Calculated properties

RuKFr2F6 [Fm-3m] | r²SCAN | mean density of states in a window of roughly ±0.4 eV centred on EF 0.120 states/eV per atom | near-EF spin polarization -93.25 % | maximum local spin moment 0.720 μ_B
Rh3MnSc2(11-20) surface [P-3m1], film 8.8 angstroms in thickness | AM05 (remark: doubtful: it includes the strain energy of another functional's geometry) | surface energy σ 2.0 J/m^2
CuNbTi [P4/nmm] | AM05 | average volume per atom 15 A^3/atom
Ga2Ir3La3 [P21/m], V(Ir) (q = 0) (8-fold site), 32-site supercell | HSE | mean density of states in a window of roughly ±0.4 eV centred on EF 0.516 states/eV per atom
ordered Mg0.2Hg0.8Se0.4S0.4Te0.2 [C2] | r²SCAN (remark: doubtful) | formation energy -0.5 eV atom⁻¹
IrCuAl2 [Cmme], neutral Al vacancy (14-fold site), 32-atom cell, from the pure elements | PET-OMat-S (machine-learned potential) | E_f 2.4 eV
tilasite (MgCaAsO4F) | HISS | computed largest Eg near the Fermi energy 7.439 eV | computed ε(lowest unoccupied) − ε(highest occupied) 7.439 eV
Rh4Co [I4/m] | r²SCAN | lattice constant a 5.932 Å | length of lattice vector c 3.789 Å | density ρ 11.72 g/cm3 | mean nearest-neighbor separation 2.630 Å | average nearest-neighbor distance around Co (CN = 12) 2.655 Å